Formula  Symmetry  Functional  Result
Ac₃PN₅  I4/mcm  r²SCAN  density of states at the Fermi level with spin-orbit coupling 0.34 per eV per atom
BaYMgNbO6  P1  r²SCAN  volume per atom 12.8 Å3/atom